r2SCAN run on ScFeP (Pnma) finished: density = 5.05 g/cm³, cohesive energy = 5.09 eV/atom, states at Fermi level = 0.193 per eV per atom
PBEsol run on BiPtBa (P63/mmc, no. 194) finished: density = 9.86 g/cm³, states at Fermi level = 1.20 per eV per atom
r2SCAN+rVV10 run on SbAsI4Br2 (P1, no. 1) finished: density = 4.72 g/cm³, cohesive energy = 2.19 eV/atom
r2SCAN+rVV10 run on CdTl2Te2 (Cmc21, no. 36) finished: density = 7.32 g/cm³, energy above competing phases = 36 meV/atom, cohesive energy = 2.58 eV/atom